DFT results

Ca2MoO5 in C2, (100) slab, slab thickness = 12.9 Å; LDA; calculated minimum vertical band gap: 2.736 eV
Al7P3As4 in R3m, Si-on-Al substitution (site 2 of 7), site fraction 1/21; TASK; calculated widest gap in the density of states around EF: 1.919 eV; calculated occupied-unoccupied gap: 0.000 eV
Ti2IrSi2 in C2/m, Mn-on-Ir substitution, site fraction 1/6; r2SCAN+rVV10; density of states within about 0.4 eV of the Fermi energy: 0.594 states/eV per atom
InB3N4 in P3m1, (11-20) slab, slab thickness = 6.9 Å; mBEEF (remark: doubtful: it includes the strain energy of another functional's geometry); specific surface energy: -1.0 J/m²